DFT results

Calculations on the reaction BH3(g) → BH2* + H* (dissociative adsorption; BH2 goes to the Si rest atom and H to the Si adatom) at an adatom and the nearest rest atom (bare Si and bare Si) on bare Si(111)-(2×2) surface with adatoms (cell cross-section 1.54 nm² parallel to the surface) with transition-state theory on r2SCAN+rVV10 (remark: this method missed its lab check on barriers) yield a log10 of the rate constant of crossing the barrier in s⁻¹ (from the adsorbed state, 400 °C) of 7.4, a log10 of the rate constant of crossing the barrier in s⁻¹ (from the adsorbed state, 600 °C) of 8.5, a log10 of the rate constant of crossing the barrier in s⁻¹ (from the adsorbed state, 800 °C) of 9.2 and a log10 of the rate constant of crossing the barrier in s⁻¹ (from the adsorbed state, 1000 °C) of 9.7.
Calculations on a lithium substitutional on zinc next to a fluorine substitutional on oxygen in InGaZnO4 (P2/m, No. 10) (Ga and Zn ordered in rows, charge +2, spin 1, on the O site with 3 In and 1 Zn at a mean 2.12 Å, about C1 symmetry, nucleus: F with 1 Li at 2.04 Å and 3 In at 2.29 to 2.33 Å, part of the defect, 2.79 Å from the atom with the most spin) with DFT-HSE06 (remark: in a test radical the isotropic part was over 25% off the all-electron value) yield a principal ¹⁹F hyperfine value (smallest in size) of 0.66 MHz, a principal ¹⁹F hyperfine value (middle in size) of 10.4 MHz, a principal ¹⁹F hyperfine value (largest in size) of -11.1 MHz and a core-polarization part of the isotropic ¹⁹F hyperfine coupling of -5.72 MHz.
With r2SCAN+rVV10, we obtain for the reaction H2O(g) → O(surface) + H2(g) on initially bare Ru(10-10), after adsorbing 4.4 O per nm² (0.92 nm² cell) (remark: this method missed its lab check; r2SCAN+rVV10's magnetism here may be an artefact) a mean reaction energy (from zero up to this coverage) of -0.49 eV.
With r2SCAN+rVV10, we obtain for a free-standing (110) film of 10 cation layers cut from rock salt (Fm-3m) MgO (2×2 cell, with 1 NH3 taken up on each face per 50 Å² cell) an energy change from the bare film (per NH3 taken up, negative if favorable) of -2.011 eV.